DFT results

Zr3AlO (Cmcm), (010) surface by DFT (r2SCAN) -> surface energy σ 1.59 J/m²
Pd₅InAs (P4/mmm, #123) by DFT (r2SCAN) -> G 59 GPa, elastic modulus 157 GPa
Zr₂S₃ (C2/m, #12) by DFT (PBEsol) -> G 51 GPa, elastic modulus 127 GPa
BaAl4 (I4/mmm) by DFT (r2SCAN) -> calculated density 3.45 g/cm³, signed distance to the hull of all other phases (positive above) -105 meV per atom, cohesive energy per atom 3.56 eV per atom, electronic DOS g(E_F) 0.23 per eV per atom [experiment: density 3.54 g/cm³ (X-ray density)]